First-principles data

DFT-LDA predicts that Li3Ba2SrP3 (space group R32) (remark: doubtful: it includes the strain energy of another functional's geometry) has a ΔE_mix vs. P-6m2 LiSrP and P-6m2 LiBaP of 8.728 meV atom⁻¹.